Simulation summary

DFT (r2SCAN) run on NaCl-type ScBi finished: enthalpy of formation = -0.84 eV/atom
r2SCAN+rVV10 run on Ag2 Mg1 Si1 Te4 (No. 82) finished: enthalpy of formation = -0.31 eV/atom
DFT (r2SCAN) run on Ru2 Si2 Y1 (No. 139), no spin finished: enthalpy of formation = -0.97 eV/atom
DFT (r2SCAN) run on Co4Ga3Ge (R3) finished: enthalpy of formation = -0.12 eV/atom
DFT (r2SCAN) run on B2 Ge1 O6 Sr1 (No. 148) finished: enthalpy of formation = -2.59 eV/atom
DFT (r2SCAN) run on stannite Cu2HgSnTe4 finished: enthalpy of formation = -0.19 eV/atom
hybrid DFT (HSE06) run on MnRh2O4 (Fd-3m) finished: enthalpy of formation = -1.28 eV/atom
r2SCAN+U run on Ba1 Ni2 O8 Pr3 (No. 38) finished: enthalpy of formation = -2.76 eV/atom
DFT (r2SCAN) run on Fe2 N1 (No. 2) finished: enthalpy of formation = -0.02 eV/atom [experiment: Fe2 N1 (phase not stated): formation enthalpy = -3.762 kJ/mol (298 K)]
r2SCAN+U run on SrMnO3 (Pm-3m) finished: enthalpy of formation = -2.51 eV/atom
hybrid DFT (HSE06) run on In2 S1 Sn1 (No. 122) finished: enthalpy of formation = -0.25 eV/atom
r2SCAN+U+rVV10 run on ilmenite-type ZnTiO3 (R-3) finished: enthalpy of formation = -2.67 eV/atom [experiment: formation enthalpy = -309.1 kcal/mol (298 K)]
DFT (r2SCAN) run on half-Heusler LiMgSb (F-43m) finished: enthalpy of formation = -0.49 eV/atom
DFT (r2SCAN) run on beta-C3N4 finished: enthalpy of formation = 0.52 eV/atom
DFT (r2SCAN) run on Ru1 Sc3 Si3 (No. 62) finished: enthalpy of formation = -0.92 eV/atom
r2SCAN+rVV10 run on Ge1 Hg1 Te1 (No. 156) finished: enthalpy of formation = 0.02 eV/atom